Computed values

compound, case, functional, remark, isotropic ³¹P hyperfine coupling constant [MHz], ³¹P anisotropic hyperfine coupling constant b (A∥ = a + 2b) [MHz]
zinc-blende GaP, "point defect Ti_Ga, charge 0, spin 1/2, about D2 symmetry, nucleus: P with 4 Ga at 2.36 Å, 5.96 Å from the atom with the most spin, mean of 4 alike", r2SCAN on HSE06 geometries, the isotropic part lacks core polarization, -3.11, -0.70